r2SCAN+U predicts that monoclinic Ba4Mn3Hf(PO4)8 [No. 12] has an incompressibility of 72 GPa.
r2SCAN+U gives SrNiO3 [P6322] an incompressibility of 110 GPa.
r2SCAN meta-GGA predicts that rhombohedral MnCo4Al5 [No. 166] has an incompressibility of 155 GPa.
r2SCAN meta-GGA gives Co3Ir7 [C2/m] an incompressibility of 304 GPa.
r2SCAN meta-GGA predicts that tetragonal Nb3Mo3Hg [No. 129] has an incompressibility of 162 GPa.
r2SCAN meta-GGA gives orthorhombic La10Os7Ir3Si10 [No. 25] an incompressibility of 76 GPa.
r2SCAN meta-GGA gives cubic KBiO3 [No. 227] an incompressibility of 92 GPa.
r2SCAN+rVV10 predicts that trigonal Rb2AgPbBiTe4 [No. 156] has an incompressibility of 31 GPa.
r2SCAN meta-GGA gives Lu2W2O9 [Cmc21] an incompressibility of 120 GPa.
r2SCAN+rVV10 predicts that monoclinic Ta2NiS6 [No. 12] has an incompressibility of 48 GPa.
r2SCAN+rVV10 gives tetragonal ordered Hg0.25Cd0.75In2Se4 [No. 81] an incompressibility of 34 GPa.
r2SCAN meta-GGA gives KSr2ThRhZn3 [P3m1] an incompressibility of 20 GPa.
r2SCAN+rVV10 gives orthorhombic LuBi2InS6 [No. 31] an incompressibility of 47 GPa.
r2SCAN meta-GGA predicts that monoclinic SmYGe2 [No. 11] has an incompressibility of 83 GPa.
r2SCAN meta-GGA gives trigonal Cd2Zn2Ta2O9 [No. 165] an incompressibility of 164 GPa.
r2SCAN meta-GGA predicts that monoclinic Ca3SiO5 [No. 8] has an incompressibility of 86 GPa.
r2SCAN+U predicts that trigonal Bi2NiO6 [No. 150] has an incompressibility of 156 GPa.
r2SCAN+rVV10 predicts that cubic Cs2TlBiSe3 [No. 198] has an incompressibility of 11 GPa.
r2SCAN meta-GGA gives tetragonal MnRh2ZnSb [No. 139] an incompressibility of 122 GPa.
r2SCAN meta-GGA gives Si4B4O7N4H2 [P-1] an incompressibility of 42 GPa.
r2SCAN+U predicts that monoclinic GdZn7Ni11AlO32 [No. 8] has an incompressibility of 168 GPa.
r2SCAN meta-GGA gives orthorhombic LiCu3SiTe2Se2 [No. 62] an incompressibility of 41 GPa.
r2SCAN meta-GGA gives monoclinic Ti5Al11 [No. 12] an incompressibility of 116 GPa.
r2SCAN+rVV10 predicts that monoclinic Ge5Se6 [No. 12] has an incompressibility of 48 GPa.
r2SCAN+rVV10 predicts that cubic AcN [No. 225] has an incompressibility of 113 GPa.
r2SCAN meta-GGA predicts that Co5Ni [P-62m] has an incompressibility of 229 GPa.
r2SCAN meta-GGA gives trigonal RbSbTeO6 [No. 163] an incompressibility of 57 GPa.
r2SCAN meta-GGA gives cubic VCrCo2 [No. 225] an incompressibility of 201 GPa.
r2SCAN meta-GGA gives ZrSn3O8 [P-421m] an incompressibility of 207 GPa.
r2SCAN meta-GGA gives rocksalt HfC an incompressibility of 246 GPa. When HfC (Fm-3m) is measured, the bulk modulus is 241 GPa (298 K).
r2SCAN meta-GGA gives rhombohedral Tl3HgRu4O14 [No. 166] an incompressibility of 173 GPa.
r2SCAN+rVV10 gives monoclinic Li2Ca(CO3)2·2H2O [No. 14] an incompressibility of 50 GPa.